DFT results

crystal & space group & case & functional & remark & isotropic ²⁹Si hyperfine parameter A$_{iso}$ [MHz] & silicon-29 dipolar hyperfine coupling constant (A∥ − A$_{iso}$)/2 [MHz] \\
\hline
Si & - & osmium interstitial defect, charge 0, spin 1, about Td symmetry, nucleus: Si with 4 Si at 2.32 to 2.35 Å, 4.78 Å from the atom with the most spin, mean of 4 alike & HSE & the isotropic part lacks core polarization & 5.87 & 0.35 \\
beta-Si$_{3}$N$_{4}$ & - & defect pair of an oxygen interstitial defect and a silicon vacancy defect, charge +3, spin 1/2, about C1 symmetry, nucleus: Si with 4 N at 1.72 to 1.83 Å, 2.74 Å from the atom with the most spin & PBEsol on HSE06 geometries & the isotropic part lacks core polarization & -21.7 & -2.69 \\
4H-SiC & - & defect pair of a carbon vacancy defect and a germanium-for-silicon substitution, 4H polytype, charge +1, spin 1/2, on the hexagonal site of Si and the quasi-cubic site of C, about Cs symmetry, nucleus: Si with 3 C at 1.84 to 1.89 Å, 3.27 Å from the atom with the most spin & PBEsol on HSE06 geometries & the isotropic part lacks core polarization & -87.8 & -12.0 \\
alpha-quartz SiO$_{2}$ & No. 154 & defect pair of a fluorine-for-oxygen substitution and a carbon-for-silicon substitution, charge 0, spin 1/2, about C1 symmetry, nucleus: Si with 4 O at 1.61 to 1.64 Å, 2.67 Å from the atom with the most spin & HSE & the isotropic part lacks core polarization & -16.2 & -2.03 \\
HfSiO$_{4}$ & No. 141 & hydrogen interstitial defect, charge 0, spin 1/2, about C2 symmetry, nucleus: Si with 4 O at 1.63 to 1.64 Å, 1.91 Å from the atom with the most spin, mean of 2 alike & DD-PBE0 on HSE06 geometries & this charge is never the stable one; the isotropic part lacks core polarization & 26.9 & -1.56 \\